Computed values

| Compound | Symmetry | System | Method | Result | lab value |
|---|---|---|---|---|---|
| SnIn4C2S | P-6m2 | - | r²SCAN | calculated density 7.119 g/cc; mean nearest-neighbour distance 2.536 angstrom; a-axis lattice constant 3.551 angstrom; lattice constant c 13.54 angstrom; ⟨d⟩ from the S site to its 6 NNs 2.756 angstrom | - |
| Al8Mo | I4/mmm | - | GGA-PBEsol | calculated density 3.664 g/cc; mean nearest-neighbour distance 2.726 angstrom; a-axis lattice constant 8.724 angstrom; lattice constant c 3.713 angstrom; ⟨d⟩ from the Mo site to its 12 NNs 2.759 angstrom | - |
| CoV3 | Pm-3n | -1% uniaxial strain along [001] | r²SCAN | calculated density 7.193 g/cc; mean nearest-neighbour distance 2.367 angstrom; d_min(V–first shell) 2.285 angstrom; distance from vanadium to the furthest atom in its first coordination sphere 2.827 angstrom; strain averaged over the two transverse directions 0.222 % | - |
| FePb2H6 | Fm-3m | - | HSE | calculated density 8.043 g/cc; mean nearest-neighbour distance 1.838 angstrom; a-axis lattice constant 7.327 angstrom; ⟨d⟩ from the Pb site to its 12 NNs 2.599 angstrom | - |
| Al3CuCo3Ir | P4mm | - | r²SCAN | calculated density 8.624 g/cc; mean nearest-neighbour distance 2.468 angstrom; a-axis lattice constant 2.993 angstrom; lattice constant c 11.04 angstrom; ⟨d⟩ from the Ir site to its 14 NNs 2.768 angstrom | - |
| Ga2NiIr3 | P-3m1 | - | r²SCAN | calculated density 16.02 g/cc; mean nearest-neighbour distance 2.558 angstrom; a-axis lattice constant 4.231 angstrom; lattice constant c 5.177 angstrom; ⟨d⟩ from the Ir site to its 14 NNs 2.763 angstrom | - |
| Os3FeTa12 | I4/mmm | - | r²SCAN | calculated density 17.25 g/cc; mean nearest-neighbour distance 2.770 angstrom; a-axis lattice constant 6.396 angstrom; lattice constant c 13.17 angstrom; ⟨d⟩ from the Fe site to its 8 NNs 2.744 angstrom | - |
| HgAlSbS | R3m | - | r²SCAN | calculated density 5.682 g/cc; mean nearest-neighbour distance 2.464 angstrom; a-axis lattice constant 4.317 angstrom; ⟨d⟩ from the Hg site to its 4 NNs 2.708 angstrom | - |
| IrBa | Cmcm | - | r²SCAN | calculated density 8.838 g/cc; mean nearest-neighbour distance 2.795 angstrom; a-axis lattice constant 4.982 angstrom; lattice constant b 10.79 angstrom; lattice constant c 4.608 angstrom; shortest interatomic distance involving Ir 2.422 angstrom | - |
| V6Zr2SiGe3 | C2 | - | GGA-PBEsol | calculated density 6.766 g/cc; mean nearest-neighbour distance 2.522 angstrom; a-axis lattice constant 8.577 angstrom; lattice constant b 8.147 angstrom; lattice constant c 5.157 angstrom; cell angle beta (conventional cell) 90.03 degrees | - |
| PtNi2IrSc2 | C2/c | - | r²SCAN | calculated density 10.87 g/cc; mean nearest-neighbour distance 2.587 angstrom; a-axis lattice constant 9.129 angstrom; lattice constant b 5.019 angstrom; lattice constant c 8.435 angstrom; cell angle beta (conventional cell) 109.9 degrees | - |
| SrNbF6 | Fm-3m | - | r²SCAN | calculated density 2.883 g/cc; mean nearest-neighbour distance 2.035 angstrom; a-axis lattice constant 8.787 angstrom; ⟨d⟩ from the Sr site to its 6 NNs 2.413 angstrom | - |
| Bi2ZnO4 | C2/m | - | HSE | calculated density 8.035 g/cc; mean nearest-neighbour distance 2.037 angstrom; a-axis lattice constant 11.35 angstrom; lattice constant b 3.456 angstrom; lattice constant c 6.474 angstrom; cell angle beta (conventional cell) 117.0 degrees | - |
| Co4AgSn5 | P4/mmm | - | GGA-PBEsol | calculated density 9.528 g/cc; mean nearest-neighbour distance 2.720 angstrom; a-axis lattice constant 3.082 angstrom; lattice constant c 17.20 angstrom; mean first-shell distance at the Sn site 2.695 angstrom | - |
| Rb2LiAgBr2Cl2 | Pmm2 | - | GGA-PBEsol | calculated density 3.680 g/cc; mean nearest-neighbour distance 2.740 angstrom; a-axis lattice constant 4.401 angstrom; lattice constant b 5.360 angstrom; lattice constant c 9.878 angstrom; ⟨d⟩ from the Rb site to its 14 NNs 3.820 angstrom | - |
| Pb4Pt3RhLa2 | P-4m2 | - | r²SCAN | calculated density 12.31 g/cc; mean nearest-neighbour distance 2.867 angstrom; a-axis lattice constant 4.664 angstrom; lattice constant c 11.13 angstrom; mean first-shell distance at the Pb site 2.739 angstrom | - |
| ordered W0.5Mo0.5Se3 | P3m1 | - | r²SCAN | calculated density 4.928 g/cc; mean nearest-neighbour distance 2.291 angstrom; a-axis lattice constant 6.988 angstrom; lattice constant c 18.01 angstrom; mean first-shell distance at the Se site 2.291 angstrom | - |
| CaCdPH | R-3m | - | GGA-PBEsol | calculated density 4.194 g/cc; mean nearest-neighbour distance 2.267 angstrom; a-axis lattice constant 4.225 angstrom; lattice constant c 28.35 angstrom; mean first-shell distance at the Cd site 1.895 angstrom | - |
| Ga2Fe5Cr | I4/mmm | - | GGA-PBEsol | calculated density 8.820 g/cc; mean nearest-neighbour distance 2.412 angstrom; a-axis lattice constant 3.968 angstrom; lattice constant c 11.26 angstrom; ⟨d⟩ from the Ga site to its 14 NNs 2.617 angstrom | - |
| TiCuB | R3m | - | r²SCAN | calculated density 5.843 g/cc; mean nearest-neighbour distance 2.176 angstrom; a-axis lattice constant 2.985 angstrom; lattice constant c 27.01 angstrom; shortest interatomic distance involving Cu 2.467 angstrom | - |
| ZrMo2O8 | P-3m1 | at 4.5 GPa | rev-vdW-DF2 | calculated density 4.811 g/cc; mean nearest-neighbour distance 1.793 angstrom; d_min(Mo–first shell) 1.722 angstrom; distance from molybdenum to the furthest atom in its first coordination sphere 1.793 angstrom; relative volume variation -20.50 % | ZrMo2O8 (monoclinic, C2/c) at ambient pressure: density 4.771 g/cm³ (powder, X-ray density, X-ray diffraction) |
| Ag4HF3 | Pm-3m | - | HSE | calculated density 6.885 g/cc; mean nearest-neighbour distance 2.453 angstrom; a-axis lattice constant 4.906 angstrom; ⟨d⟩ from the Ag site to its 6 NNs 2.453 angstrom | - |
| Zr6CBi | R-3 | - | r²SCAN | calculated density 7.445 g/cc; mean nearest-neighbour distance 2.381 angstrom; a-axis lattice constant 8.791 angstrom; lattice constant c 7.682 angstrom; ⟨d⟩ from the Bi site to its 12 NNs 3.237 angstrom | - |
| HgZnRu2Cr | Pmmn | - | GGA-PBEsol | calculated density 11.82 g/cc; mean nearest-neighbour distance 2.554 angstrom; a-axis lattice constant 2.837 angstrom; lattice constant b 18.41 angstrom; lattice constant c 5.595 angstrom; ⟨d⟩ from the Hg site to its 14 NNs 3.035 angstrom | - |
| HfZr3Ti3Mg | P3m1 | - | r²SCAN | calculated density 6.210 g/cc; mean nearest-neighbour distance 2.978 angstrom; a-axis lattice constant 6.219 angstrom; lattice constant c 9.900 angstrom; ⟨d⟩ from the Mg site to its 12 NNs 3.097 angstrom | - |
| Sc2SbAs | R-3m | - | r²SCAN | calculated density 5.183 g/cc; mean nearest-neighbour distance 2.804 angstrom; a-axis lattice constant 3.998 angstrom; lattice constant c 19.90 angstrom; ⟨d⟩ from the Sb site to its 6 NNs 2.924 angstrom | - |
| In4Au3AgO8 | Imm2 | - | r²SCAN | calculated density 9.007 g/cc; mean nearest-neighbour distance 2.088 angstrom; a-axis lattice constant 3.316 angstrom; lattice constant b 24.94 angstrom; lattice constant c 5.735 angstrom; ⟨d⟩ from the In site to its 6 NNs 2.185 angstrom | - |
| SnAg2GeSi2P6 | P1 | P1 order with 57% unlike pairs | r²SCAN | calculated density 4.281 g/cc; mean nearest-neighbour distance 2.313 angstrom; a-axis lattice constant 6.849 angstrom; lattice constant b 8.627 angstrom; lattice constant c 8.635 angstrom | - |
| Sc2YSiC | P4/mmm | - | r²SCAN | calculated density 3.845 g/cc; mean nearest-neighbour distance 2.443 angstrom; a-axis lattice constant 4.455 angstrom; lattice constant c 4.765 angstrom; ⟨d⟩ from the Si site to its 12 NNs 3.224 angstrom | - |
| Ta2MoAs6 | C222 | - | r²SCAN | calculated density 9.624 g/cc; mean nearest-neighbour distance 2.624 angstrom; a-axis lattice constant 4.793 angstrom; lattice constant b 8.281 angstrom; lattice constant c 7.888 angstrom; ⟨d⟩ from the Ta site to its 12 NNs 2.946 angstrom | - |
| In2Te3 | Fddd | - | GGA-PBEsol | calculated density 6.508 g/cc; mean nearest-neighbour distance 2.902 angstrom; a-axis lattice constant 8.214 angstrom; lattice constant b 12.04 angstrom; lattice constant c 25.28 angstrom; ⟨d⟩ from the In site to its 6 NNs 2.989 angstrom | In2Te3 (cubic, F-43m): density 5.75 g/cm³ (298 K) |
| TaCo4Au | F-43m | spins alternating (001) planes | GGA-PBEsol | calculated density 14.12 g/cc; mean nearest-neighbour distance 2.468 angstrom | - |